Computed values

monoclinic Y3AlSi6N8O6 (Cm, no. 8)
functional: MACE-MPA-0 (machine-learned potential)
lowest zone-center optical phonon frequency (negative if imaginary): -120.4 cm⁻¹